First-principles data

Compound, Space group, Theory, Phonon resistivity ρph perpendicular to c at T = 300 K [micro-ohm cm], e-ph resistivity at 300 K (I ∥ c) [micro-ohm cm], Electron-phonon coupling constant λ, Electron mean free path at 300 K [nm]
Ti2RhAl8, P4/mmm, r²SCAN, 17.15, 34.03, 0.361, 9.107